Formula, Space group, Case, Method, Remark, Result
"Si(100)-(2×1) slab fully H-capped at the dimers, one H per dimer atom", -, "etch step (*Si)2SiF2 → the surface without it + SiF2(g) (SiF2 leaving; once the site has reacted with 1 HF), surface area of 1.18 nm² per cell", HSE06-D3(BJ)//r2SCAN+rVV10, r2SCAN+rVV10 missed its lab check on desorption, ΔE_rxn (to separated products) 3.59 eV
c-CH2CHCHCHCHCH/Cu(111), -, -, rev-vdW-DF2, -, "d(C_ads–Cu_surf), shortest 2.16 Å; longest C-C bond length in the adsorbate 1.51 Å"
threefold-coordinated As with a dangling bond (bonded to three Ga) near the HfO2/GaAs(110) interface, -, "0.9 Å into the GaAs from interface 1, its upper (110) face against HfO2", HISS, one site in one model; shallow levels aren't counted, stable charge state for EF from EV to EC in GaAs -1 e
InGaZnO4, P2/m, "vacancy of In, Ga and Zn ordered in rows, charge -1, spin 1, on the In site with 6 O at a mean 2.19 Å, about C2h symmetry, nucleus: Ga with 5 O at 1.87 to 2.17 Å, 3.7 Å from the atom with the most spin, mean of 4 alike", r2SCAN on HSE06 geometries, this charge is never the stable one, e²qQ/h for ⁶⁹Ga 9.56 MHz; Voronoi spin population of the atom -0.001 electrons
amorphous phase of In-Ga-Zn-O with 3:1:1 cation stoichiometry, -, "Zn atom (neighbours O at 1.98, 1.98 and 2.00 Å; H at 1.82 Å; nearest metal In at 3.11 Å; 1.82 Å from the defect) at an O vacancy holding two H (charge +1; as two H on metals; the missing O was bonded to 1 In and 3 Zn; nearest metals Zn at 2.0 Å, Zn at 2.1 Å, In at 2.2 Å, Zn at 2.8 Å and Zn at 3.3 Å)", HSE06 on r2SCAN geometries, a learned potential made the glass; the structure isn't a minimum in HSE06; the isotropic part lacks core polarization; this form is never the stable one in HSE06, zinc-67 isotropic hyperfine constant -19.2 MHz; ⁶⁷Zn hyperfine tensor eigenvalue closest to zero -4.9 MHz; principal ⁶⁷Zn HFCC (middle in magnitude) -24.0 MHz; ⁶⁷Zn hyperfine principal value (largest in magnitude) -28.7 MHz
amorphous In-Ga-Zn oxide (In:Ga:Zn = 4:2:3), -, "O atom (bonded to 1 In, 1 Ga and 1 Zn at 1.84 to 2.16 Å), defect-free, quenched sample 3", HSE06 on r2SCAN geometries, such values missed their lab check; a learned potential made the glass, ¹⁷O C_Q 5.19 MHz
clean TiN (100) facet, -, "reaction [C4H9S]* + RuO4 → [C4H9S]ORuO3* at a full inhibitor layer of butanethiol (bound by BuSH → C4H9S* + ½ H2; 5.6 per nm²), supercell area 1.78 nm², p_gas = 10 Pa", transition-state theory on rev-vdW-DF2//r2SCAN+rVV10, "not checked against measurements; from a constrained structure, not a true saddle; other bonds change too; the reference layer relaxed to a lower form; the top may be a constrained point on the way into the layer; with estimated vibrations", "lg(k_rev/s⁻¹), T = 250 °C -11.7"
a-Ta2O5 (4.7 OH/nm²), -, "reaction [C4H9S]* + HfCl4 → Cl* + [C4H9S]HfCl3* at a full inhibitor layer of butanethiol (bound by BuSH + OH* → C4H9S* + H2O; 3.1 per nm²), less one molecule per cell,, A = 1.27 nm² per cell", r2SCAN+rVV10, not checked against measurements; an unconfirmed saddle; one patch of a glass that a learned potential made; the slab has a lower form, ETS relative to the separated reactants -0.99 eV; activation energy from the adsorbed state 0.82 eV